DFT results

In experiments on Re5Si3 (phase not stated), the density is 15.44 g/cm³ (X-ray).
Task: estimate the DFT (r2SCAN) result for Re5Si3 (I4/mcm).
Answer: volumetric mass density 15.59 g cm⁻³, energy above the convex hull of competing phases 168 meV atom⁻¹, cohesive energy per atom 6.57 eV atom⁻¹ and density of states at the Fermi energy 0.62 per eV per atom

Q: What does rev-vdW-DF2 give for InC3Te (R-3m)?
A: The volumetric mass density is 4.55 g cm⁻³ and the energy above the convex hull of competing phases is 16 meV atom⁻¹.

Task: estimate the DFT (r2SCAN) result for Sc2AcTmO6 (#26).
Answer: volumetric mass density 7.48 g cm⁻³ and energy above the convex hull of competing phases 58 meV atom⁻¹

Task: estimate the DFT (r2SCAN) result for InAuO2 (#166).
Answer: volumetric mass density 9.67 g cm⁻³ and cohesive energy per atom 4.02 eV atom⁻¹

Task: estimate the DFT (r2SCAN) result for Suzuki-type CdNa6Cl8.
Answer: volumetric mass density 2.52 g cm⁻³ and cohesive energy per atom 3.15 eV atom⁻¹

Task: estimate the r²SCAN+U result for Cu3BO3 (#167).
Answer: volumetric mass density 5.03 g cm⁻³ and energy above the convex hull of competing phases 59 meV atom⁻¹

Q: What does DFT (r2SCAN) give for Mg2LiGeP3 (#9)?
A: The volumetric mass density is 2.55 g cm⁻³, the energy above the convex hull of competing phases is 69 meV atom⁻¹ and the cohesive energy per atom is 3.27 eV atom⁻¹.

Task: estimate the DFT (r2SCAN) result for Sc4Mg3O8 (#166).
Answer: volumetric mass density 3.88 g cm⁻³, energy above the convex hull of competing phases 195 meV atom⁻¹, cohesive energy per atom 6.10 eV atom⁻¹ and density of states at the Fermi energy 0.21 per eV per atom

Q: What does DFT (r2SCAN) give for SrCaScInTe4 (P2/m)?
A: The volumetric mass density is 4.98 g cm⁻³, the energy above the convex hull of competing phases is 42 meV atom⁻¹ and the cohesive energy per atom is 3.88 eV atom⁻¹.

Task: estimate the r²SCAN+rVV10 result for HgCdTe2 (F-43m).
Answer: volumetric mass density 6.80 g cm⁻³, energy above the convex hull of competing phases 4 meV atom⁻¹ and cohesive energy per atom 2.10 eV atom⁻¹

Task: estimate the r²SCAN+rVV10 result for Bi3Pb4 (#148).
Answer: volumetric mass density 10.89 g cm⁻³, energy above the convex hull of competing phases 21 meV atom⁻¹, cohesive energy per atom 2.84 eV atom⁻¹ and density of states at the Fermi energy 0.43 per eV per atom

Q: What does r²SCAN+U give for Pb2TiVO6 (P4mm)?
A: The volumetric mass density is 7.52 g cm⁻³ and the energy above the convex hull of competing phases is 6 meV atom⁻¹.

Task: estimate the DFT (r2SCAN) result for MoTi2C2N (#164).
Answer: volumetric mass density 6.38 g cm⁻³, energy above the convex hull of competing phases 80 meV atom⁻¹, cohesive energy per atom 6.83 eV atom⁻¹ and density of states at the Fermi energy 0.41 per eV per atom

Q: What does r²SCAN+rVV10 give for BeCsBr3 (#160)?
A: The volumetric mass density is 3.87 g cm⁻³, the energy above the convex hull of competing phases is 38 meV atom⁻¹ and the cohesive energy per atom is 3.36 eV atom⁻¹.

Task: estimate the r²SCAN+rVV10 result for ordered Mg0.5Cd0.5Te (#115).
Answer: volumetric mass density 4.79 g cm⁻³, energy above the convex hull of competing phases 3 meV atom⁻¹ and cohesive energy per atom 2.81 eV atom⁻¹

Task: estimate the DFT (r2SCAN) result for Cu2ZnAl (P4/mmm).
Answer: volumetric mass density 7.22 g cm⁻³, energy above the convex hull of competing phases 10 meV atom⁻¹, cohesive energy per atom 3.39 eV atom⁻¹ and density of states at the Fermi energy 0.19 per eV per atom